Simulation summary

O-site N dopant in a-InGaZnO4, charge +1, as N bonded to an O, with O bonded to Ga at 1.85 Å, Ga at 1.97 Å, and N bonded to Ga at 1.94 Å, Zn at 1.97 Å, In at 2.28 Å; r²SCAN (remark: a learned potential made the glass); r(O–N) 1.531 Å; maximum harmonic wavenumber ν̃_max of the defect atoms, host held fixed 792 cm⁻¹; Bader charge on that O atom -0.94 e; Bader charge on that N atom -0.91 e